{"formula": "Tl2S5", "sg": "C2/m, monoclinic", "xc": "OFR2", "harmonic mean of the directional hole effective masses [m₀]": 0.357}
{"formula": "CuLi2InF6", "sg": "R3", "xc": "HSE06", "E_form [eV/atom]": -2.5}
{"formula": "ScP", "sg": "P63/mmc, hexagonal", "xc": "TM", "DOS within ~0.2 eV of E_F [states/eV per atom]": 0.157, "avg. Fermi velocity v_F [10⁵ m/s]": 4.964}
{"formula": "Pb2NiO3F", "sg": "P4/nmm, tetragonal", "xc": "rMGGAC", "net magnetization [Bohr magnetons per atom]": 0.1}